Within r²SCAN+rVV10, SiMe2(NMe2)2 adsorbed on hydroxylated wurtzite ZnO(0001), with 5.6 bridging OH per nm² (coverage 0.92 × 10¹⁴ cm⁻², molecular state) (remark: the slab has an unscreened polarization field; a bond of the surface opens) is found to have a shortest bond from adsorbate N to surface Zn of 2.11 Å, a shortest bond from adsorbate Si to surface O of 1.85 Å, a largest change in Si-N bond length on adsorption of 0.166 Å, a largest change in Si-C bond length on adsorption of 0.076 Å and a largest change in C-N bond length on adsorption of 0.039 Å.